First-principles data

TaPt4Zn3 [P4/mmm], Ga substituting for Zn (Ga_Zn) (site 2 of 2), 16.7% Ga substitution
functional: optB88-vdW
average DOS within approximately ±0.4 eV of the Fermi level: 0.357 states/eV per atom

Nb2Ru3Al [P4/mmm]
functional: optB86b-vdW
remark: doubtful: it includes the strain energy of another functional's geometry
formation energy per atom: -0.41 eV atom⁻¹

Sc4IrCo2 [R-3m], Zn substituting for Co (Zn_Co), on 1 of 8 sublattice sites
functional: r2SCAN+rVV10
average DOS within approximately ±0.4 eV of the Fermi level: 0.553 states/eV per atom

Au3CuIn, (100) film, about 8 Å thick (on the ordered crystal's own axes), with Ga for the outermost In
functional: HSE06
calculated band gap E_g: 0.00 eV

WGeSi [Fmm2], Ga substituting for Si (site 2 of 3), 1 in 12
functional: PBEsol
remark: doubtful: it relaxed to a cell whose proportions differ from the given one's by over 8%
substitution energy E_sub: 0.39 eV

CaAs2 (001) [Pnma], 20.7 Å thick
functional: mBEEF
remark: doubtful: it includes the strain energy of another functional's geometry
surface energy σ: 0.66 J m⁻²

YbPd [Pm-3m], neutral Yb vacancy, 32-atom cell, Pd-rich
functional: r2SCAN
remark: doubtful
E_f: 1.08 eV

Ta2MoSi2C5 [P3m1], neutral Ta-on-Mo antisite, 40-atom cell, from the pure elements
functional: AM05
remark: doubtful: it includes the strain energy of another functional's geometry
E_f: -0.90 eV